Calculated properties

Task: estimate the ωB97M-V//PBE0-D3(BJ) result for the gas-phase reaction SiMe2Cl2 + NH3 → SiMeCl2(NH2) + CH4 (remark: not checked against measurements; the barrier from the reactants' complex may be much higher).
Answer: activation enthalpy at 298 K (one step, from separated reactants) 199.8 kJ/mol, Gibbs energy of activation at 298 K and 1 bar (one step, from separated reactants) 242 kJ/mol, Gibbs energy of activation at 500 K and 1 bar (one step, from separated reactants) 272 kJ/mol and Gibbs energy of activation at 700 K and 1 bar (one step, from separated reactants) 302 kJ/mol

Task: estimate the HSE06 on r2SCAN geometries result for an O atom (bonded to 2 In and 2 Zn; 3.24 Å from the defect) at interstitial H (charge +1; as a hydroxyl; nearest metals Zn at 2.3 Å, In at 2.5 Å, Zn at 2.8 Å, In at 2.9 Å and Zn at 3.1 Å) in a-InGaZnO4 obtained at a quenching rate of 270 K ps⁻¹ (remark: such values missed their lab check; a learned potential made the glass; the sign means little, as η is near 1).
Answer: quadrupole coupling C_Q of ¹⁷O 1.93 MHz

Task: estimate the HSE06 result for B on Mg's site in MgO (Fm-3m) (charge 0, spin 1/2, about C3v symmetry, nucleus: Mg with 6 O at 2.03 to 2.12 Å and 1 B at 2.53 Å, 2.53 Å from the atom with the most spin, mean of 3 alike) (remark: the isotropic part lacks core polarization).
Answer: principal ²⁵Mg hyperfine value (smallest in size) -3.46 MHz, principal ²⁵Mg hyperfine value (middle in size) -3.51 MHz and principal ²⁵Mg hyperfine value (largest in size) -3.93 MHz

Q: What does PBE0-D3(BJ)/SMD//B3LYP-D4 give for the aq. reaction producing H2O + SiH(OH)2(OSiH3) from H2O2 + SiH(OH)2(SiH3) (undissociated molecules at 1 mol/L in pure water, no explicit solvent) (remark: checked against only a few measurements)?
A: The Gibbs energy of reaction at 25 °C is -523.3 kJ/mol.

Task: estimate the transition-state theory on RPBE with r2SCAN+rVV10's prefactor result for a single Mo adatom on Ta(110) with Mo in a quarter of its top layer (remark: not checked against measurements; the added element's arrangement is assumed).
Answer: rate per path of hopping in the easiest direction (25 °C) 2.6e-06 s⁻¹, rate per path of hopping in the easiest direction (100 °C) 0.011 s⁻¹, rate per path of hopping in the easiest direction (250 °C) 150 s⁻¹ and rate per path of hopping in the easiest direction (400 °C) 30000 s⁻¹

Q: What does ωB97M-V//ωB97X-D3(BJ) give for the fragmentation pathway [CoF(OH)]⁺ → Co(OH) + [F]⁺ (gas phase) (remark: not checked against measurements; spin-contaminated)?
A: The dissociation energy at 0 K is 12.52 eV.

Task: estimate the RPBE//rev-vdW-DF2 result for TiHI3* → TiI3* + H* on the Al-terminated Al3Ti(110) surface (remark: the saddle has no imaginary mode on a rigid slab).
Answer: activation barrier from the adsorbed reactant 0.58 eV

Q: What does B2GP-PLYP-D3(BJ)//ωB97X-D3(BJ) give for the gas-phase dissociative ionization e⁻ + WO2(OH)(OtBu) → WO(OH)(OtBu) + O⁺ + 2 e⁻ (remark: not checked against measurements)?
A: The thermochemical threshold energy at 0 K is 20.77 eV.

Task: estimate the r2SCAN result for wurtzite Al0.75Sc0.25N with 18.8% Ca on the cation sublattice compensated by V_N on 6.25% of N sites (stress-free, one quasi-random Al27Sc12Ca9N45 cell) (remark: the same calculation in r2SCAN+rVV10 missed its lab check).
Answer: optical permittivity perpendicular to c 5.11 and optical permittivity along c 5.57

Task: estimate the PBE0-D3(BJ) result for the gas-phase reaction Rh(thd)(cod) + H2 → RhH(cod) + Hthd (cod: 1,5-cyclooctadiene, thd: 2,2,6,6-tetramethyl-3,5-heptanedionato) (remark: not checked against measurements).
Answer: reaction enthalpy at 298 K 164.7 kJ/mol and reaction entropy at 298 K and 1 bar 90 J/(mol K)

Q: What does LAK on r2SCAN geometries give for an O atom (bonded to 1 Ga and 3 Zn; 3.35 Å from the defect) at an O vacancy holding one H (charge +1; as H on metal; the missing O was bonded to 1 In and 2 Zn; nearest metals Zn at 1.8 Å, In at 2.0 Å, Zn at 2.8 Å, Zn at 2.9 Å and Zn at 3.0 Å) in amorphous In-Ga-Zn oxide (In:Ga:Zn = 1:1:2) (remark: such values missed their lab check; a learned potential made the glass)?
A: The quadrupole coupling C_Q of ¹⁷O is 2.83 MHz.

Q: What does r2SCAN+rVV10 give for wurtzite-structure AlN containing 8.33 at.% calcium and 8.33 at.% hafnium relative to total cations (stress-free, one quasi-random Al40Ca4Hf4N48 cell, uniform polarization reversal through the layered hexagonal structure) (remark: not checked against measurements)?
A: The switching barrier is 191.1 meV per formula unit, the energy of the reversed state relative to the start, with the dopants left in place is 15.9 meV per formula unit and the spontaneous polarization (half the charge switched along c) is 122.4 μC/cm².

Q: What does r2SCAN+SOC give for tetragonal Hf2Pd2In (P4/mbm) (remark: not checked against measurements; the lattice has imaginary phonons at 295 K in one or more functionals)?
A: The product ρλ of resistivity and mean free path (constant mean free path, along a) is 34.9 ×10⁻¹⁶ Ω m², the product ρλ of resistivity and mean free path (constant mean free path, along c) is 8.17 ×10⁻¹⁶ Ω m² and the product ρλ of resistivity and mean free path (constant mean free path, averaged over directions) is 16.7 ×10⁻¹⁶ Ω m².

Task: estimate the optB88-vdW//r2SCAN+rVV10 result for tricarbonyl(trimethylenemethane)ruthenium adsorbed on a full inhibitor layer of benzoic acid (bound by PhCOOH + NH2* → C7H5O2* + NH3; 4.3 per nm²), less one molecule per cell, on amorphous Si3N4 with 4.3 NH2 and 4.3 NH per nm² (1.16 nm² cell) (remark: not checked against measurements; one patch of a glass that a learned potential made; the slab has a lower form).
Answer: molecular adsorption energy (negative if bound) -0.75 eV

Task: estimate the PBEsol (partly with r2SCAN force constants) + T-matrix and Boltzmann transport result for interstitial Mg in wurtzite AlN (P63mc) (charge +2, no free-carrier scattering, averaged over directions) (remark: the same calculation in r2SCAN missed its lab check on dopants that give free carriers; the defect's scattering is probably a little low).
Answer: lattice thermal conductivity at 300 K (1e17 defects/cm³) 312 W/(m K), lattice thermal conductivity at 300 K (1e18 defects/cm³) 308 W/(m K), lattice thermal conductivity at 300 K (1e19 defects/cm³) 273 W/(m K), lattice thermal conductivity at 300 K (1e20 defects/cm³) 163 W/(m K) and lattice thermal conductivity at 300 K (1e21 defects/cm³) 65.6 W/(m K)

Q: What does transition-state theory on r2SCAN+rVV10 give for the etch step (*O)(*Si)(*SiH)SiF + HF(g) + H2O(g) → (*Si)(*SiH)SiF2···*OH + H2O(g) (HF adding across the Si-O back bond, with H2O as the proton's relay; O inserted in one of its back bonds) on (2×1)-reconstructed Si(100) surface with each dimer atom capped by a single H (1.18 nm² cell) (remark: this method missed its lab check on barriers; the products lie above the transition state)?
A: The log10 of the rate constant of crossing the barrier in s⁻¹ (from the adsorbed state, 25 °C) is 0.8, the log10 of the rate constant of crossing the barrier in s⁻¹ (from the adsorbed state, 250 °C) is 5.2 and the log10 of the rate constant of crossing the barrier in s⁻¹ (from the adsorbed state, 600 °C) is 7.4.

Task: estimate the ωB97M(2) with measured sublimation enthalpies result for the reaction 2 Al(CH3)3(g) + 5 MoO2Br2(g) → Mo(s) + 4 MoOBr2(g) + 2 AlBr(g) + 6 CO(g) + 9 H2(g) (remark: the same calculation in ωB97M-V missed its lab check).
Answer: reaction enthalpy at 298 K 15.23 eV

Q: What does LAK on r2SCAN geometries give for Te-substituted Si3Ge (P-4m2, 6.25% of Ge atoms replaced, dopant density 7.5×10²⁰ cm⁻³) (ordered alloy, periodic array of neutral dopants, at the undoped r2SCAN lattice, no spin-orbit coupling) (remark: the same calculation in HSE06 missed its lab check)?
A: The optical effective mass (undoped host with as many electrons in rigid bands) is 0.473 m_e and the unscreened plasma energy (undoped host with as many electrons in rigid bands) is 2.10 eV.

Task: estimate the r2SCAN+rVV10 result for AlMe2Cl adsorbed on amorphous SiO2 with 4.1 Si-CH3 per nm² (coverage 0.69 per nm², intact) (remark: not checked against measurements; one small patch, and a learned potential made the glass).
Answer: adsorption energy (against half a free [AlMe2Cl]2 molecule) -0.27 eV

Task: estimate the ωB97M-V//ωB97X-D3(BJ) result for gaseous RuBr2(CO)2⁺ (cation of: dibromodicarbonylruthenium) (remark: a ground state's spin is unsure).
Answer: ground-state spin multiplicity 2

Q: What does r2SCAN give for Al-doped polar orthorhombic HfO2 (Pca2₁) with Al on 12.5% of cation sites, compensating vacancies on 3.12% of O sites, and the dopants filling adjacent cation planes normal to b in turn (stress-free, Hf28Al4O62 cell, uniform polarization reversal with oxygen crossing the cation planes, through Pbcm) (remark: not checked against measurements; includes an atom's hop to another site)?
A: The switching barrier is 201.4 meV per formula unit, the energy of the reversed state relative to the start, with the dopants left in place is 0.8 meV per formula unit and the spontaneous polarization (half the charge switched along c) is 74.8 μC/cm².

Q: What does rev-vdW-DF2//r2SCAN+rVV10 give for the reaction Hf(CH3)* + 3 Cl* → Hf vacancy + HfCl3(CH3)(g) at a top Hf atom (originally bonded to 4 O and 3 Cl) on Cl-covered monoclinic HfO2(-111), 9.2 Cl atoms/nm² (1.31 nm² cell) (remark: not checked against measurements; includes the strain of a crowded layer; may include a rearrangement of the surface)?
A: The desorption energy of the etch product is 1.31 eV.

Task: estimate the HSE06 result for an O vacancy with added N near the interface of amorphous SiO2 on amorphous InGaZnO4 (6.4 Å into the amorphous InGaZnO4 from interface 1) (remark: one site in one model; a metastable level; the glass itself may hold the carrier; includes a wider rearrangement of the stack; an unsure charge correction; this method missed its lab check).
Answer: transition level above valence band of amorphous InGaZnO4 (+4/+3) 2.43 eV and transition level above valence band of amorphous InGaZnO4 (+3/+2) 2.25 eV

Task: estimate the rev-vdW-DF2//r2SCAN+rVV10 result for a full inhibitor layer of imidazole (bound by imidazole → C3H3N2* + ½ H2) on clean copper (111) surface (1.48 nm² cell, 6.1 molecules per nm²) (remark: r2SCAN+rVV10 missed its lab check on layers' densities and losses).
Answer: mean reaction energy per molecule -0.34 eV and reaction energy of putting back the most weakly held molecule -0.05 eV